1. TaGe2P4 in R3m, #160: r2SCAN+D4 magnetic moment 0.00 μ_B/atom
2. SrMnBiH in P4/nmm: hybrid DFT (HSE06) magnetic moment 0.00 μ_B/atom
3. PtGaAl in F-43m, #216: DFT (r2SCAN) magnetic moment 0.00 μ_B/atom
4. Si2As2O7 in C2: DFT (r2SCAN) magnetic moment 0.00 μ_B/atom
5. GeSiSe4 in I-4: DFT (r2SCAN) magnetic moment 0.00 μ_B/atom
6. W3MoB4Se11S in P-3m1: r2SCAN+rVV10 magnetic moment 0.00 μ_B/atom
7. CaPt2AuB in Pmm2, #25: DFT (r2SCAN) magnetic moment 0.00 μ_B/atom
8. Sc4ZrN5 in I4/m, #87: DFT (r2SCAN) magnetic moment 0.00 μ_B/atom
9. double perovskite strontium aluminum tantalate in Fm-3m, #225: PBE0 magnetic moment 0.00 μ_B/atom
10. Rb4NaEr2(SeO3)F9 in R3m, #160: r2SCAN+rVV10 (remark: 4f moments left out) magnetic moment 0.00 μ_B/atom
11. CdP2 in Pna21: DFT (r2SCAN) magnetic moment 0.00 μ_B/atom
12. Mg4ScO5 in R-3m, #166: DFT (r2SCAN) magnetic moment 0.00 μ_B/atom